Calculations on Ge on Si's site next to Mg on Si's site in alpha-quartz SiO2 [P3221] (charge -1, spin 1/2, about C1 symmetry, nucleus: Ge with 4 O at 1.73 to 1.74 Å, part of the defect, 1.74 Å from the atom with the most spin) with r2SCAN on HSE06 geometries (remark: HSE06, which gave the structure, may spread the hole too far; the isotropic part lacks core polarization) yield an isotropic ⁷³Ge hyperfine coupling a of 17.0 MHz and an axial ⁷³Ge hyperfine coupling b (A∥ = a + 2b) of -0.29 MHz.
With HSE06 hybrid DFT, we obtain for Ge on In's site next to Zn on In's site in bixbyite In2O3 [Ia-3] (charge +1, spin 1/2, on the In site with 6 O at a mean 2.18 Å and the In site with 6 O at a mean 2.19 Å, about C1 symmetry, nucleus: Ge with 6 O at 1.89 to 1.98 Å, part of the defect, 5.23 Å from the atom with the most spin) (remark: a lower, rearranged state exists; the isotropic part lacks core polarization) an isotropic ⁷³Ge hyperfine coupling a of 0.21 MHz and an axial ⁷³Ge hyperfine coupling b (A∥ = a + 2b) of -0.02 MHz.